| Crystal | Symmetry | Case | Functional | Remark | Highest zone-center phonon frequency [cm⁻¹] |
|---|---|---|---|---|---|
| ZrSnS4 | P2/m | -2% uniaxial strain along [001] | PET-OMAD-S+D3(BJ) (machine-learned potential) | without LO-TO splitting | 345 |